Calculated properties

Nb6RuIr (Pm-3) | r2SCAN meta-GGA | R(450 nm) 63 % | R(550 nm) 68 % | R(633 nm) 65 % | R(650 nm) 66 %
TiPtZn (P-3m1) | r2SCAN meta-GGA | avg. Bader vol. (Ti) 9.4 Å3 | avg. Bader vol. (Pt) 23.0 Å3 | avg. Bader vol. (Zn) 13.3 Å3
KMnUS3 (Cmcm) | r2SCAN meta-GGA | DOS at EF with SOC 0.22 per eV per atom
Nb2NiSe4S2 (C2/m) | r2SCAN+rVV10 | Ni-3d N(EF) per eV per Ni atom 0.23 | Nb-4d N(EF) per eV per Nb atom 0.45 | Se-4p N(EF) per eV per Se atom 0.10 | S-3p N(EF) per eV per S atom 0.094
TaMoSe4 (P-6m2) | r2SCAN+rVV10 | modulus of rigidity 30.1 GPa | tensile modulus 74.9 GPa | Poisson's ratio σ 0.25 | ρ_calc 7.63 g/cm³ | bulk modulus −V(∂P/∂V) 38.5 GPa | elastic anisotropy index Aᵁ 4.8
Zr2Pt2Zn (P4/mbm) | r2SCAN meta-GGA | magnitude of e²qQ/h at the Zn site 11.9 MHz | highest zero-field quadrupole resonance frequency of the Zn nuclei 3.56 MHz
Tl2Ca2RuO6 (C2/m) | HSE06 hybrid DFT | calculated bandgap 0.00 eV
Sc2ZrGa (P4/mmm) | r2SCAN meta-GGA | plasma energy ħω_p 3.52 eV | r.m.s. Fermi speed 3.57 ×10⁵ m/s | λ × ρ0 14.9 ×10⁻¹⁶ Ω m² | ħω_p,min 3.45 eV | plasma frequency along the direction where it is highest 3.66 eV | resistivity–mean free path product along the best axis 14.0 ×10⁻¹⁶ Ω m²
Ba2Ag2Te3 (C2/m) | r2SCAN+rVV10 | Bader partial charge averaged over Ag sites 0.11 e | Bader partial charge averaged over Ba sites 1.38 e | Bader partial charge averaged over Te sites -1.00 e
NbVS5 (P21/m) | r2SCAN+rVV10 | Nb-4d N(EF) per eV per Nb atom 0.40 | V-3d N(EF) per eV per V atom 1.00 | S-3p N(EF) per eV per S atom 0.088
Tl3Bi3NpSe8 (R-3m) | r2SCAN+rVV10 | electron band mass 0.37 m_e
Y2ScAlO (P4/mmm) | r2SCAN meta-GGA | yttrium 4d occupation number per atom 2.1 | occupied Y 4d band centre relative to EF -2.16 eV | scandium 3d occupation number per atom 1.7 | occupied Sc 3d band centre relative to EF -1.93 eV | aluminum 3p occupation number per atom 2.5 | occupied Al 3p band centre relative to EF -2.00 eV
La2Rh3Sn5 (Ibam) | r2SCAN meta-GGA | formation energy per atom -0.79 eV atom⁻¹
Sr5Sn3F (I4/mcm) | r2SCAN meta-GGA | EFG Vzz (F) 0.54 ×10²¹ V/m² | (Vxx − Vyy)/Vzz at the F site 0.00
C12H10Cu3I3N6 (P-1) | r2SCAN+rVV10 shifted to the HSE06 gap | index of refraction at 589 nm along a principal axis tilted 12° from a 1.91 | RI at 589 nm (vibration direction 19° from b) 2.16 | index of refraction at 589 nm for light polarized 9° from the c-axis 2.24
Li2Cu2ThSe4 (C2/m) | HSE06 hybrid DFT | calculated direct band gap 1.54 eV | calculated electronic band gap Eg with SOC included 1.53 eV | calculated Eg^dir (with SOC) 1.53 eV
Ag2CoGaF7 weberite | r2SCAN+U | EFG Vzz (Co) -9.79 ×10²¹ V/m² | (Vxx − Vyy)/Vzz at the Co site 0.03 | magnitude of e²qQ/h at the Co site 99.4 MHz | highest zero-field quadrupole resonance frequency of the Co nuclei 21.3 MHz | EFG Vzz (Ga) 1.96 ×10²¹ V/m² | (Vxx − Vyy)/Vzz at the Ga site 0.37
NdMgNi4H7 (F-43m) | r2SCAN meta-GGA | bulk modulus B0 117 GPa
Ti2Al3 (P4/m) | r2SCAN meta-GGA | EFG Vzz (Ti) -2.60 ×10²¹ V/m² | (Vxx − Vyy)/Vzz at the Ti site 0.97 | magnitude of e²qQ/h at the Ti site 15.5 MHz | highest zero-field quadrupole resonance frequency of the Ti nuclei 2.99 MHz
K2TcI4Cl2 (C2/m) | r2SCAN+rVV10 | volume 34.0 Å3/atom
Zr4RhZn (P4/mmm) | r2SCAN meta-GGA | ρλ along the worst axis 23.4 ×10⁻¹⁶ Ω m²
Ag2PdAuCl6 (P1) | r2SCAN+rVV10 shifted to the HSE06 gap | calculated blueshift of the absorption onset from the bandgap 0.04 eV | E_onset (direct absorption, α = 10/μm) 2.04 eV | photovoltaic efficiency limit of a 0.5 μm film from direct optical transitions 27.1 %
Hf3TiFe8 (R3m) | r2SCAN meta-GGA | d ln μ/d ln V of the magnetic moment μ 1.13 | bulk modulus −V(∂P/∂V) 149 GPa
Tl2HfI5Cl (I4mm) | r2SCAN+rVV10 | chlorine 3p occupation number per atom 5.4 | centroid of the occupied Cl 3p PDOS (E_VBM = 0) -3.24 eV
Sn2Se3 (Cc) | r2SCAN+rVV10 | bandgap pressure coefficient αP -157 meV/GPa | calculated derivative of the band gap with respect to ln V 2.80 eV | calculated derivative of the smallest direct gap with respect to ln V 3.00 eV | bulk modulus −V(∂P/∂V) 17.9 GPa
FeSbAs (P21/c) | r2SCAN meta-GGA | EFG Vzz (As) -16.9 ×10²¹ V/m² | (Vxx − Vyy)/Vzz at the As site 0.24 | magnitude of e²qQ/h at the As site 127 MHz | highest zero-field quadrupole resonance frequency of the As nuclei 64.1 MHz
Sc2Ti2Ge2N (I4/mmm) | r2SCAN meta-GGA | d ln μ/d ln V of the magnetic moment μ 4.49 | bulk modulus −V(∂P/∂V) 124 GPa
C13H16BF2NO3 (P1) | r2SCAN+rVV10 | hole eff. mass (a direction) 3.2 m_e
Yb2CuGe6 (Amm2) | r2SCAN meta-GGA | width of the hyperbolic frequency range 0.00 eV | mean imaginary part of the interband dielectric function from 800 to 2500 nm 54
Ca3Y3MgS8 (R-3m) | r2SCAN meta-GGA (remark: metallic, and in good metals electrons carry most of the heat) | B/G ratio 1.55 | longitudinal wave velocity 6.29 km s⁻¹ | transverse wave speed cT 3.70 km s⁻¹ | Debye sound velocity vD 4.10 km s⁻¹ | Debye temperature TD 429 K | glass limit of κ_lat 0.94 W/m·K
Nb6AlSn (Amm2) | r2SCAN meta-GGA | stiffness coefficient c44 74.0 GPa | stiffness coefficient c55 44.1 GPa | stiffness coefficient c66 83.0 GPa
Ti5Mn4Ru (P4/mmm) | r2SCAN meta-GGA | stiffness coefficient c11 200 GPa | stiffness coefficient c12 29.9 GPa | stiffness coefficient c13 29.5 GPa | stiffness coefficient c33 190 GPa | stiffness coefficient c44 60.5 GPa | stiffness coefficient c66 67.2 GPa